Crystal & System & Theory & Remark & Result \\
\hline
oxidative attack of peracetic acid on the Ge–Si bond of GeH$_2$(SiH$_3$)–SiH$_3$ (a cluster mimicking SiGe) in aqueous medium & one-step oxidation, [etchant] = 1 M, 3 extra explicit H2O & ωB97M-V/SMD//B3LYP-D4 & this method missed its lab check; ωB97M-V's barriers for Ge and SiGe are far above those from measured etch rates & ΔG‡ at 25 °C (maximum rise in G from the reactants or any prior minimum) 112.9 kJ/mol; common logarithm of the transition-state theory (TST) rate per bond per second in 1 molar etchant at 25 °C -7.0; log10 of the dilute-limit bimolecular TST rate constant per bond in M⁻¹ s⁻¹ at 25 °C -7.0 \\
Ge(OH)$_3$-GeH$_3$ + CH3COOOH reaction (aqueous Ge-Ge oxidation, cluster model of Ge) & stepwise oxidation mechanism, 3 additional explicit waters, etchant concentration 1 mol/L & ωB97M-V/SMD//B3LYP-D4 & this method missed its lab check; ωB97M-V's barriers for Ge and SiGe are far above those from measured etch rates & ΔG‡ at 25 °C (maximum rise in G from the reactants or any prior minimum) 120.5 kJ/mol; common logarithm of the transition-state theory (TST) rate per bond per second in 1 molar etchant at 25 °C -8.3; log10 of the dilute-limit bimolecular TST rate constant per bond in M⁻¹ s⁻¹ at 25 °C -8.3 \\
silicon–hydrogen bond cleavage by the OH⁻ ion in water for silicon modeled as a SiH$_2$(SiH$_3$)-H cluster & 3 extra explicit H2O, [etchant] = 1 M, associative pathway & ωB97M-V/C-PCM//B3LYP-D4 & this method missed its lab check & ΔG‡ at 25 °C (maximum rise in G from the reactants or any prior minimum) 62.9 kJ/mol; common logarithm of the transition-state theory (TST) rate per bond per second in 1 molar etchant at 25 °C 1.8 \\
hydrolytic cleavage of the indium–oxygen bond of the In$_2$O$_3$ model compound In(OH)F(H$_2$O)-OIn(OH)$_2$(H$_2$O) by H$_3$O⁺ in aqueous acid & with 3 extra water molecules treated explicitly, 1 mol L⁻¹ etchant, via hydrolysis & ωB97M-V/SMD//B3LYP-D4 & this method missed its lab check; the metal has fewer neighbors than in many solids, so may react far more easily than its film; the metal may hold too few waters; ωB97M-V's barriers on metals are below measured ones; forms with a further bridge, which can be much lower, were left out & ΔG‡ at 25 °C (maximum rise in G from the reactants or any prior minimum) 58.8 kJ/mol; common logarithm of the transition-state theory (TST) rate per bond per second in 1 molar etchant at 25 °C 2.5 \\
Si nitride Si-N bond cleavage by OH⁻ (Si(NH$_2$)$_3$-NHSiH$_3$ cluster, aqueous phase) & 3 extra explicit H2O, [etchant] = 1 M, associative pathway & PBE0-D3(BJ)/SMD//B3LYP-D4 & this method missed its lab check; ωB97M-V's Si-N barriers are far below those from measured etch rates & ΔG‡ at 25 °C (maximum rise in G from the reactants or any prior minimum) 67.7 kJ/mol; common logarithm of the transition-state theory (TST) rate per bond per second in 1 molar etchant at 25 °C 0.9 \\
the aqueous cleavage of the Si-N bond of Si(NH2)F2-N(SiH3)2 (a cluster model of silicon nitride) by water & 3 further explicit waters, in pure water, associative path & r²SCAN-D4/SMD//B3LYP-D4 & this method missed its lab check; probably overstates the barrier, as another protonated group would leave first; ωB97M-V's Si-N barriers are far below those from measured etch rates & ΔG‡ at 25 °C (maximum rise in G from the reactants or any prior minimum) 35.0 kJ/mol; log10 of the Eyring rate constant per bond (s⁻¹) in pure water at 25 °C 6.7 \\
the aqueous cleavage of the Si-O bond of Si(OH)3-OSiF3 (a cluster model of SiO2) by acid hydrolysis with H3O⁺ & 3 further explicit waters, etchant at 1 mol/L, associative path & ωB97M-V/C-PCM//B3LYP-D4 & this method missed its lab check; probably too high, as the hydronium must stay beside the bond & ΔG‡ at 25 °C (maximum rise in G from the reactants or any prior minimum) 84.3 kJ/mol; common logarithm of the transition-state theory (TST) rate per bond per second in 1 molar etchant at 25 °C -2.0 \\
the aqueous cleavage of the Si-Si bond of Si(OSiH3)(SiH3)(OH)-SiH3 (a cluster model of silicon with oxygen) by water & 3 further explicit waters, in pure water, an alternative to the lowest path found, associative path & PBE0-D3(BJ)/SMD//B3LYP-D4 & this method missed its lab check & ΔG‡ at 25 °C (maximum rise in G from the reactants or any prior minimum) 88.6 kJ/mol \\